Calculated properties

PBEsol predicts that Ta diffusion along the (11-21)[1-100] symmetric tilt grain boundary in hcp Ru (remark: the same calculation in r2SCAN missed its lab check) has an energy barrier for migration along [1-100] of the pair formed by Ta on a Ru site and a Ru vacancy of 1.65 eV and an energy barrier for migration along [11-2-6] of the pair formed by Ta on a Ru site and a Ru vacancy of 1.65 eV.